r2SCAN+rVV10 run on shorted FeCAP made of (001)-oriented Pca21 Hf0.5Zr0.5O2 and (100)-oriented, oxygen-terminated IrO2 electrodes, 8 cation planes thick, ordered alloy, rutile IrO2 strained to fit the film, abrupt single-domain model, polarization counted from cubic fluorite, with 1/2 N added for each outermost cation at its top interface, polarized toward the top interface, at the interface that the polarization points toward (remark: not checked against measurements; the film reconstructed here) finished: surface density of contacts between the film's Zr and the electrode's Ir = 7.6 per nm², shortest distance from a film zirconium atom to an electrode iridium atom = 3.05 angstrom, mean interfacial bond length between film Zr and electrode Ir = 3.45 angstrom
r2SCAN+rVV10 run on shorted capacitor of monoclinic (P21/c) ZrO2 (001) between O-ended IrO2(100) electrodes, 8 cation planes thick, clamped to the polar phase's lattice, twofold axis a along the polar phase's long axis, rutile IrO2 strained to fit the film, single domain, at the narrower of its two interfaces (remark: not checked against measurements; an electrode reconstructed; the film reconstructed here) finished: surface density of contacts between the film's Zr and the electrode's Ir = 13.8 per nm², shortest distance from a film zirconium atom to an electrode iridium atom = 2.75 angstrom, mean interfacial bond length between film Zr and electrode Ir = 3.30 angstrom
r2SCAN+rVV10 run on a shorted capacitor of polar (Pca21) Hf0.5Zr0.5O2 (111) between Ir(111) electrodes, 6 cation planes thick, ordered alloy, fcc Ir strained to fit the film, abrupt single-domain model, polarization counted from cubic fluorite, with 1/2 O added and 1/2 H added for each outermost cation at its top interface, polarized toward the top interface, at the interface that the polarization points away from (remark: not checked against measurements) finished: surface density of contacts between the film's Zr and the electrode's Ir = 13.3 per nm², shortest distance from a film zirconium atom to an electrode iridium atom = 3.06 angstrom, mean interfacial bond length between film Zr and electrode Ir = 3.41 angstrom